First-principles data

MACE-MPA-0 (machine-learned potential) run on ordered ZnGeTe0.25Se0.75 (P3m1) (remark: doubtful: the cell and its end members may not have kept one structure) finished: energy of mixing ΔE_mix (reference states: ZnGeTe and ZnGeSe, both in space group P3m1) = 3.693 meV per atom